DFT results

formula; space group; system; method; remark; γ_surf [J/m^2]
PdNi5; P-3m1; (10-10) face, 6.6 Å slab; r²SCAN+rVV10; -; 2.5
ordered Sc2AgIn0.5Al0.5; R-3m; (10-10) face, 5.6 Å slab; r²SCAN+D3(BJ)-ATM; doubtful: it includes the strain energy of another functional's geometry; 1.5
avogadrite (potassium borofluoride); Pnma; (100) face, 13.0 Å slab; PET-MAD-S 1.6 (machine-learned potential); -; 0.3
MgCdTe2; Cm; (010) surface, 6.9 Å film; HSE06; -; 0.3
CrIr2; Cmcm; (001) face, 6.4 Å slab; HSE12; doubtful: it includes the strain energy of another functional's geometry; 2.8
SrMg2InGe; I4mm; (100) surface, 9.1 Å film; PET-OMat-S (machine-learned potential); -; 0.7
HfPdCuSi2; I-4m2; (100) face, 3.8 Å slab; r²SCAN+D3(BJ)-ATM+SOC; doubtful: it includes the strain energy of another functional's geometry; 2.1
TaNiGe; Pnma; (100) face, 6.2 Å slab; r²SCAN+rVV10; -; 3.1
Ti6Al2O; P-3m1; (0001) face, 18.5 Å slab; vdW-DF-C09; doubtful: it includes the strain energy of another functional's geometry; 2.7
Ca3Zn4; Immm; (010) surface, 4.4 Å film; HSE06; doubtful: it includes the strain energy of another functional's geometry; 0.7
NaLiO2; P63/mmc; (11-20) surface, 4.9 Å film; SevenNet-0 (machine-learned potential); -; 0.6
Hf2N; Pnnm; (010) surface, 10.9 Å film; HSE06; doubtful: it includes the strain energy of another functional's geometry; 2.7
LaGa6; P4/nbm; (101) face, 4.7 Å slab; HSE06; doubtful: it includes the strain energy of another functional's geometry; 0.8
Zr8Cu; I4/mmm; (001) face, 4.2 Å slab; r²SCAN+D3(BJ); -; 1.6
scandium monotelluride (ScTe); P63/mmc; (11-20) face, 8.1 Å slab; HISS; doubtful: it includes the strain energy of another functional's geometry; 0.7
BaAuSn3; I4mm; (100) surface, 10.0 Å film; r²SCAN+SOC; doubtful: it includes the strain energy of another functional's geometry; 0.5